Nb1 S10 W4 in Cm, ultrathin sheet, thickness 1 layer
functional: r²SCAN+D3(BJ)
mean nearest-neighbor separation: 2.408 Å
geometric thickness (center to center of the outermost atoms): 3.127 Å
lattice constant a: 3.211 Å
lattice constant b: 27.85 Å

Cr4 Mo1 in I4/m, (100)-oriented surface, 6.5 Å thick
functional: DFT-r2SCAN
mean nearest-neighbor separation: 2.374 Å
slab thickness between the outermost nuclei: 5.262 Å
shortest interatomic distance: 2.271 Å

Rh2 Zr1 in Pnma, (100)-oriented surface, 8.3 Å thick
functional: DFT-PBEsol
mean nearest-neighbor separation: 2.631 Å
slab thickness between the outermost nuclei: 7.002 Å
shortest interatomic distance: 2.566 Å

CsCuBr3 in I4/mmm, (100) surface, 3.7 Å film
functional: DFT-r2SCAN
mean nearest-neighbor separation: 2.563 Å
slab thickness between the outermost nuclei: 3.329 Å
shortest interatomic distance: 2.209 Å

PtN2, (001) film, about 12 Å thick, with Sb for the outermost N
functional: DFT-PBEsol
mean nearest-neighbor separation: 1.809 Å
geometric thickness (center to center of the outermost atoms): 12.58 Å
distance from a substituent to the closest unsubstituted atom of the slab: 2.133 Å

Al2 Cu2 Zn1 in Pmmn, (100)-oriented surface, 4.1 Å thick
functional: DFT-r2SCAN
mean nearest-neighbor separation: 2.444 Å
slab thickness between the outermost nuclei: 2.263 Å
shortest interatomic distance: 2.433 Å

O3 V2 in C2/m, (100)-oriented surface, 19.9 Å thick
functional: DFT-r2SCAN
mean nearest-neighbor separation: 1.914 Å
slab thickness between the outermost nuclei: 19.14 Å
shortest interatomic distance: 1.776 Å

S4 Sb1 V1 in C2/m, ultrathin sheet, 2 ML
functional: r²SCAN+D3(BJ)
mean nearest-neighbor separation: 2.448 Å
geometric thickness (center to center of the outermost atoms): 8.671 Å
average spacing between neighboring layers: 5.779 Å

As1 Pd2 Te1 in P2₁/c, (100)-oriented surface, 8.1 Å thick
functional: DFT-r2SCAN
mean nearest-neighbor separation: 2.517 Å
slab thickness between the outermost nuclei: 6.151 Å
shortest interatomic distance: 2.452 Å

Ga1 Ti3 in Pm-3m, (111)-oriented surface, 11.5 Å thick
functional: DFT-r2SCAN
mean nearest-neighbor separation: 2.787 Å
slab thickness between the outermost nuclei: 9.340 Å
shortest interatomic distance: 2.756 Å

As1 Nb4 Ni1 in P4/mcc, (101)-oriented surface, 7.8 Å thick
functional: DFT-r2SCAN
mean nearest-neighbor separation: 2.558 Å
slab thickness between the outermost nuclei: 6.776 Å
shortest interatomic distance: 2.416 Å

Mg1 Sr5, (10-10)-oriented film, ~12 Å thick ({11-20} of the parent hexagonal lattice), outermost Sr replaced by Ca
functional: DFT-PBEsol
mean nearest-neighbor separation: 3.771 Å
geometric thickness (center to center of the outermost atoms): 9.987 Å
distance from a substituent to the closest unsubstituted atom of the slab: 3.592 Å

Al1 Au8 in C2/m, (100)-oriented surface, 13.2 Å thick
functional: DFT-PBEsol
mean nearest-neighbor separation: 2.763 Å
slab thickness between the outermost nuclei: 11.60 Å
shortest interatomic distance: 2.640 Å

K2NiF4-type Ca2SiO4 in I4/mmm, (100) surface, 8.9 Å film
functional: DFT-HSE06
mean nearest-neighbor separation: 1.928 Å
slab thickness between the outermost nuclei: 7.309 Å
shortest interatomic distance: 1.702 Å

Hf4MnRh3 in P4/mmm, (110) surface, 11.4 Å film
functional: DFT-PBEsol
mean nearest-neighbor separation: 2.660 Å
slab thickness between the outermost nuclei: 9.296 Å
shortest interatomic distance: 2.499 Å

Hg1 Mg1 Te3 Zn1 in Cm, (010)-oriented surface, 4.5 Å thick
functional: DFT-HSE06
mean nearest-neighbor separation: 2.642 Å
slab thickness between the outermost nuclei: 2.764 Å
shortest interatomic distance: 2.573 Å

Ir2 Sb1 Sn1 Sr1 in P4/nmm, (100)-oriented surface, 8.8 Å thick
functional: DFT-r2SCAN
mean nearest-neighbor separation: 2.733 Å
slab thickness between the outermost nuclei: 7.110 Å
shortest interatomic distance: 2.556 Å

B4 Cr1 W3 in Imm2, (100)-oriented surface, 4.6 Å thick
functional: DFT-r2SCAN
mean nearest-neighbor separation: 2.026 Å
slab thickness between the outermost nuclei: 3.099 Å
shortest interatomic distance: 1.794 Å

Al1 Mn2 O6 in P-31m, (10-10)-oriented surface, 12.2 Å thick
functional: DFT-r2SCAN
mean nearest-neighbor separation: 1.809 Å
slab thickness between the outermost nuclei: 11.15 Å
shortest interatomic distance: 1.730 Å

Na2 Se4 Si1 Zn1 in I-4, (100)-oriented surface, 6.7 Å thick
functional: DFT-PBEsol
mean nearest-neighbor separation: 2.447 Å
slab thickness between the outermost nuclei: 5.755 Å
shortest interatomic distance: 2.206 Å

Rh1 Sb2 Ti5 in I4/mcm, (101)-oriented surface, 11.5 Å thick
functional: DFT-r2SCAN
mean nearest-neighbor separation: 2.600 Å
slab thickness between the outermost nuclei: 10.43 Å
shortest interatomic distance: 2.340 Å

Hf2 Rh3 Zr3 in Immm, (010)-oriented surface, 11.7 Å thick
functional: DFT-r2SCAN
mean nearest-neighbor separation: 2.737 Å
slab thickness between the outermost nuclei: 9.864 Å
shortest interatomic distance: 2.667 Å

Ti6CO2 in Pnnm, (001) surface, 17.8 Å film
functional: DFT-r2SCAN
mean nearest-neighbor separation: 2.065 Å
slab thickness between the outermost nuclei: 16.32 Å
shortest interatomic distance: 1.948 Å

Bi3 Se2 Te2 in C2/m, (110)-oriented surface, 12.5 Å thick
functional: DFT-r2SCAN
mean nearest-neighbor separation: 2.875 Å
slab thickness between the outermost nuclei: 11.10 Å
shortest interatomic distance: 2.736 Å

MoPt2 in Immm, (100) surface, 8.2 Å film
functional: DFT-r2SCAN
mean nearest-neighbor separation: 2.602 Å
slab thickness between the outermost nuclei: 6.806 Å
shortest interatomic distance: 2.439 Å

Sb2 Sr2 Zn1 in Cmc2₁, (100)-oriented surface, 4.6 Å thick
functional: DFT-r2SCAN
mean nearest-neighbor separation: 2.834 Å
slab thickness between the outermost nuclei: 7.179 Å
shortest interatomic distance: 2.617 Å

K1 N2 Ta1 in I-42d, (110)-oriented surface, 6.1 Å thick
functional: DFT-HSE06
mean nearest-neighbor separation: 2.106 Å
slab thickness between the outermost nuclei: 4.884 Å
shortest interatomic distance: 1.784 Å

Mo1 Ta6 in R-3, (10-10)-oriented surface, 10.5 Å thick
functional: DFT-r2SCAN
mean nearest-neighbor separation: 2.733 Å
slab thickness between the outermost nuclei: 9.773 Å
shortest interatomic distance: 2.674 Å

Cd1 Hg1 Te2 in I-42d, (110)-oriented surface, 13.8 Å thick
functional: DFT-HSE06
mean nearest-neighbor separation: 2.794 Å
slab thickness between the outermost nuclei: 12.05 Å
shortest interatomic distance: 2.771 Å

Al1 Cu1 in P2₁/m, (010)-oriented surface, 10.0 Å thick
functional: DFT-r2SCAN
mean nearest-neighbor separation: 2.486 Å
slab thickness between the outermost nuclei: 8.096 Å
shortest interatomic distance: 2.449 Å

NbRuAu in Cmcm, (100) surface, 7.6 Å film
functional: DFT-r2SCAN
mean nearest-neighbor separation: 2.614 Å
slab thickness between the outermost nuclei: 6.260 Å
shortest interatomic distance: 2.448 Å

CsO3Br in R3m, (11-20) surface, 6.4 Å film
functional: DFT-HSE06
mean nearest-neighbor separation: 1.930 Å
slab thickness between the outermost nuclei: 5.283 Å
shortest interatomic distance: 1.639 Å